Calculated properties

tetragonal ScMg2CSb [P4/mmm] by r²SCAN → states at the Fermi level 0.097 per eV per atom
rhombohedral K2Ge(IO3)6 [R-3] by r²SCAN → distance to the next valence band 0.00 eV